Computed values

We ran DFT-r2SCAN on LaZrNO2 (Pmma, No. 51) (at a pressure of 2.5 GPa) and found that its longest distance from La to its first shell of neighbours is 2.412 Å and its change in volume is -1.451 %.